DFT results

compound & case & method & remark & segregation energy from its most stable site in bulk Mo (negative if bound) [eV] \\
\hline
interstitial C at the asymmetric 40.5° grain boundary (5 -14 3)/(-5 -13 6) (Σ23) in bcc Mo & site ranked 1 of 82 from the most stable by a learned potential, 0.66 solute atoms per nm² & GGA-PBEsol & not checked against measurements & -2.65 \\